Simulation summary

When D022 VPt3 (I4/mmm) is calculated with PET-OMat-S (machine-learned potential) (remark: without LO-TO splitting), the highest optical phonon frequency at Γ is 177 cm⁻¹.